Simulation summary

GGA-PBEsol gives a slab model of the (001) surface of NiPd2 (about 12 Å thick ({110} on the underlying cubic axes), with Rh for the outermost Pd) a mean NN distance of 2.564 angstrom, a z_max − z_min of the atomic positions of 10.58 angstrom and a shortest interatomic distance between a substituted site and the remainder of the film of 2.534 angstrom.
HSE06 predicts that the (110) tetragonal ordered Ga0.2Al0.8N surface (space group I4/m) (18.3 Å film) has a mean NN distance of 1.963 angstrom, a slab thickness between the outermost nuclei of 17.51 angstrom and a closest atom–atom distance of 1.821 angstrom.
r²SCAN predicts that the (100) tetragonal ScLa2Mg5 surface (space group I4/mmm) (10.0 Å film) has a mean NN distance of 3.087 angstrom and a closest atom–atom distance of 3.002 angstrom.
r²SCAN predicts that the (100) orthorhombic BiLaO3 surface (space group Pnma) (9.7 Å film) has a mean NN distance of 2.164 angstrom, a slab thickness between the outermost nuclei of 8.244 angstrom and a closest atom–atom distance of 2.100 angstrom.
r²SCAN gives the (110) tetragonal ZnPt2Sc surface (space group P4/mmm) (9.3 Å film) a mean NN distance of 2.687 angstrom, a slab thickness between the outermost nuclei of 7.220 angstrom and a closest atom–atom distance of 2.643 angstrom.
r²SCAN predicts that the (100) monoclinic Al4Cu3Ir4Mo surface (space group C2) (4.1 Å film) has a mean NN distance of 2.497 angstrom, a slab thickness between the outermost nuclei of 2.791 angstrom and a closest atom–atom distance of 2.461 angstrom.
r²SCAN gives the (100) surface of V2RhGa (space group I4/mmm) (8.2 Å film) a mean NN distance of 2.488 angstrom, a slab thickness between the outermost nuclei of 6.480 angstrom and a closest atom–atom distance of 2.387 angstrom.
GGA-PBEsol predicts that a slab model of the (110) surface of Pt8V (about 12 Å thick, with Ni for the outermost Pt) has a mean NN distance of 2.510 angstrom, a z_max − z_min of the atomic positions of 9.019 angstrom and a shortest interatomic distance between a substituted site and the remainder of the film of 2.359 angstrom.
r²SCAN gives the (001) monoclinic MoTiSi4 surface (space group C2/m) (14.1 Å film) a mean NN distance of 2.464 angstrom, a slab thickness between the outermost nuclei of 12.64 angstrom and a closest atom–atom distance of 2.391 angstrom.
GGA-PBEsol predicts that a slab model of the (10-10) surface of Zr8Sc (about 7 Å thick ({11-20} on the underlying hexagonal axes), with Ti for the outermost Zr) has a mean NN distance of 2.803 angstrom, a z_max − z_min of the atomic positions of 4.623 angstrom and a shortest interatomic distance between a substituted site and the remainder of the film of 2.698 angstrom.
r²SCAN gives the (100) tetragonal dimagnesium silicide surface (space group P4/nmm) (8.3 Å film) a mean NN distance of 2.623 angstrom, a slab thickness between the outermost nuclei of 6.502 angstrom and a closest atom–atom distance of 2.560 angstrom.
HSE06 gives the (010) surface of YWN3 (space group Ama2) (7.2 Å film) a mean NN distance of 1.948 angstrom, a slab thickness between the outermost nuclei of 5.560 angstrom and a closest atom–atom distance of 1.799 angstrom.
GGA-PBEsol predicts that a (100) film of Ni5Ge (about 11 Å thick, with Pt for the outermost Ni) has a mean NN distance of 2.430 angstrom, a z_max − z_min of the atomic positions of 10.33 angstrom and a shortest interatomic distance between a substituted site and the remainder of the film of 2.514 angstrom.
HSE06 predicts that the (100) surface of RaAgPoF (space group P4/nmm) (9.4 Å film) has a mean NN distance of 2.739 angstrom, a slab thickness between the outermost nuclei of 7.890 angstrom and a closest atom–atom distance of 2.574 angstrom.
r²SCAN predicts that the (100) tetragonal Ga2PdIrLa surface (space group P4/nmm) (8.5 Å film) has a mean NN distance of 2.598 angstrom, a slab thickness between the outermost nuclei of 6.829 angstrom and a closest atom–atom distance of 2.447 angstrom.
r²SCAN gives the (101) tetragonal Al5CuCo2Ru2 surface (space group P4/mmm) (11.6 Å film) a mean NN distance of 2.475 angstrom, a slab thickness between the outermost nuclei of 11.03 angstrom and a closest atom–atom distance of 2.395 angstrom.
r²SCAN gives the (001) monoclinic Co3Hf2Si4 surface (space group P21/c) (7.2 Å film) a mean NN distance of 2.337 angstrom, a slab thickness between the outermost nuclei of 6.527 angstrom and a closest atom–atom distance of 2.215 angstrom.
GGA-PBEsol gives the (10-10) hexagonal Fe3Y2Si surface (space group P63/mmc) (8.8 Å film) a mean NN distance of 2.542 angstrom, a slab thickness between the outermost nuclei of 7.681 angstrom and a closest atom–atom distance of 2.340 angstrom.
r²SCAN predicts that the (100) tetragonal GeSc2Te4 surface (space group I-4m2) (5.8 Å film) has a mean NN distance of 2.777 angstrom, a slab thickness between the outermost nuclei of 3.769 angstrom and a closest atom–atom distance of 2.734 angstrom.
r²SCAN predicts that the (11-20) surface of SrMgAg2Zn2 (space group P-3m1) (4.5 Å film) has a mean NN distance of 2.790 angstrom, a slab thickness between the outermost nuclei of 2.355 angstrom and a closest atom–atom distance of 2.631 angstrom.
r²SCAN gives the (010) surface of BaAg2HfSe4 (space group I222) (11.4 Å film) a mean NN distance of 2.627 angstrom, a slab thickness between the outermost nuclei of 10.94 angstrom and a closest atom–atom distance of 2.506 angstrom.
r²SCAN+D3(BJ) gives a nanosheet of monoclinic ordered HfSe0.5Te1.5 (space group Pm) (3 layers) a mean NN distance of 2.775 angstrom, a z_max − z_min of the atomic positions of 16.97 angstrom and a mean layer spacing of 6.702 angstrom.
r²SCAN gives the (11-20) hexagonal lead monoselenide surface (space group P63/mmc) (8.4 Å film) a mean NN distance of 2.878 angstrom, a slab thickness between the outermost nuclei of 6.314 angstrom and a closest atom–atom distance of 2.866 angstrom.
GGA-PBEsol gives a slab model of the (110) surface of Ga2AuPt (about 9 Å thick (on the ordered crystal's own axes), with Al for the outermost Ga) a mean NN distance of 2.482 angstrom, a z_max − z_min of the atomic positions of 7.560 angstrom and a shortest interatomic distance between a substituted site and the remainder of the film of 2.431 angstrom.